rock-salt NbC, neutral v_Nb, 54-atom cell, Nb-rich by PET-OMat-S (machine-learned potential) → defect formation enthalpy ΔH_f 3.89 eV
Hf2SnSiO8 (space group I-4m2), neutral Hf vacancy (4-fold site), 24-atom cell, from the pure elements by r²SCAN → defect formation enthalpy ΔH_f 18.51 eV
hexagonal P1 Ti2 (space group P-62m, no. 189), neutral Ti_P (site 1 of 2), 27-atom cell, P-rich by GGA-PBE → defect formation enthalpy ΔH_f 6.04 eV
trigonal Al1 Ga3 In4 N8 (space group P3m1, no. 156), neutral In_i, 48-atom cell, from the pure elements by GGA-PBEsol (remark: doubtful: the cell, or its vacuum, may be too small for this result) → defect formation enthalpy ΔH_f 5.63 eV
PtPdTe2S2 (space group Pm), neutral S vacancy (next to 2 Pd and 1 Pt), 24-atom cell, from the pure elements by PBE+D3(BJ) → defect formation enthalpy ΔH_f 1.58 eV
rhombohedral Al1 As4 Ga1 In2 (space group R3m, no. 160), neutral As_In (site 1 of 2), 32-atom cell, from the pure elements by PET-OMat-S (machine-learned potential) → defect formation enthalpy ΔH_f 1.33 eV
trigonal Ag3 As1 Ca3 P2 (space group P3, no. 143), neutral v_P (next to 6 Ag and 3 Ca), 27-atom cell, from the pure elements by GGA-PBEsol → defect formation enthalpy ΔH_f 2.18 eV
InGaAlP3 (space group P3m1), neutral Al interstitial, 24-atom cell, from the pure elements by GGA-PBEsol (remark: doubtful) → defect formation enthalpy ΔH_f 2.85 eV
trigonal Mo1 S1 Se3 Ti1 (space group P3m1, no. 156), neutral v_S, 24-atom cell, from the pure elements by PET-MAD-S 1.6 (machine-learned potential) (remark: doubtful: it includes the strain energy of another functional's geometry) → defect formation enthalpy ΔH_f 3.37 eV
trigonal C2 Nb2 Ta1 W1 (space group P3m1, no. 156), neutral v_Ta, 24-atom cell, from the pure elements by LDA (remark: doubtful: it includes the strain energy of another functional's geometry) → defect formation enthalpy ΔH_f 5.32 eV
monoclinic Mo3 S6 Se2 Ta1 (space group Pm, no. 6), neutral v_S (site 5 of 6), 24-atom cell, from the pure elements by PBE+D3(BJ) → defect formation enthalpy ΔH_f 3.59 eV
w-BN (space group P63mc, no. 186), neutral v_N, 36-atom cell, N-rich by GGA-PBEsol → defect formation enthalpy ΔH_f 7.99 eV
monoclinic Hf3 S8 Ti1 (space group P2/m, no. 10), neutral v_S (site 2 of 3), 24-atom cell, from the pure elements by rev-vdW-DF2 → defect formation enthalpy ΔH_f 3.02 eV
rhombohedral B6 Pt1 Rh5 (space group R32, no. 155), neutral v_Rh (site 2 of 2), 24-atom cell, from the pure elements by PET-MAD-S 1.6 (machine-learned potential) → defect formation enthalpy ΔH_f 2.84 eV
rutile TiO2 (space group P42/mnm), neutral H interstitial, 24-atom cell, Ti-rich by r²SCAN → defect formation enthalpy ΔH_f 0.49 eV
Ge5Si3 (space group P3m1), neutral Si vacancy (site 1 of 3), 32-atom cell, Ge-rich by GGA-PBEsol (remark: doubtful) → defect formation enthalpy ΔH_f 2.21 eV
monoclinic Ga3 In2 N5 (space group C2, no. 5), neutral v_N (site 1 of 3), 30-atom cell, from the pure elements by PBE+D3(BJ) (remark: doubtful: it includes the strain energy of another functional's geometry) → defect formation enthalpy ΔH_f 2.80 eV
Ta2NbC3 (space group P-3m1), neutral Nb vacancy, 24-atom cell, from the pure elements by r²SCAN (remark: doubtful: it includes the strain energy of another functional's geometry) → defect formation enthalpy ΔH_f 3.88 eV
Li4SiO4 (space group P-1), neutral O vacancy (site 3 of 4), 54-atom cell, from the pure elements by MACE-MPA-0 (machine-learned potential) → defect formation enthalpy ΔH_f 6.22 eV
orthorhombic O8 Si3 Sn1 (space group Cmmm, no. 65), neutral v_Si (site 2 of 2), 24-atom cell, from the pure elements by GGA-PBEsol (remark: doubtful: the cell isn't fully relaxed) → defect formation enthalpy ΔH_f 13.52 eV
monoclinic As5 Ga1 In4 (space group Cm, no. 8), neutral v_In (site 3 of 4), 30-atom cell, from the pure elements by GGA-PBE (remark: doubtful) → defect formation enthalpy ΔH_f 3.12 eV
rhombohedral Cd1 Mg1 O6 Ti2 (space group R3, no. 146), neutral v_Ti (site 2 of 2), 40-atom cell, from the pure elements by MACE-MPA-0+D3(BJ) (machine-learned potential) → defect formation enthalpy ΔH_f 14.61 eV
rhombohedral Cd5 S3 Se2 (space group R3m, no. 160), neutral v_Cd (site 5 of 5), 30-atom cell, from the pure elements by PBE+D4 (remark: doubtful: it includes the strain energy of another functional's geometry) → defect formation enthalpy ΔH_f 3.97 eV
tetragonal Ni1 S1 (space group P42/mmc, no. 131), neutral v_Ni, 32-atom cell, S-rich by LAK (remark: doubtful: it includes the strain energy of another functional's geometry) → defect formation enthalpy ΔH_f 1.31 eV